DFT results

Task: estimate the PBEsol result for a slab cut parallel to the (001) plane of iron monoboride (FeB) (t ≈ 7 Å, outermost B atoms replaced with Al).
Answer: average nearest-neighbor distance 2.023 angstrom, thickness d from the bottommost to the topmost atom 7.397 angstrom and distance from a substituted site to the nearest host atom in the film 2.318 angstrom

Q: What does PBEsol give for CdHg2ZnS4 (space group Amm2, #38)?
A: The a-axis length is 4.044 angstrom, the b-axis length is 8.122 angstrom and the c-axis lattice parameter is 11.51 angstrom.

Q: What does PBE give for the (11-20) face of akimotoite (magnesium metasilicate) (space group R-3, #148) (4.8-Å-thick slab)?
A: The surface energy per unit area is 1.2 J m⁻².

Q: What does SevenNet-0 (machine-learned potential) give for the (100) face of Sr-122 (SrFe2As2) (space group I4/mmm, #139) (4.0-Å-thick slab)?
A: The surface energy per unit area is 1.0 J m⁻².

Q: What does PBE give for Cd3Hg2S4Se (space group R3m, #160)?
A: The average volume per atom is 27 Å³/atom.

Task: estimate the PET-OMat-S (machine-learned potential) result for the TiMoNi4(110) surface (space group C2/m, #12) (5.0-Å-thick slab).
Answer: surface energy per unit area 2.5 J m⁻²

Task: estimate the PW91 result for Pd2SiGe (space group P2_1, #4) (remark: doubtful: the average over energy may be far from the value at the Fermi level itself, and can even change the other way).
Answer: DOS near EF (about ±0.4 eV) 0.332 states/eV per atom

Task: estimate the revPBE result for Si4C3Ge (space group Cm, #8).
Answer: DOS near EF (about ±0.2 eV) 0.140 states/eV per atom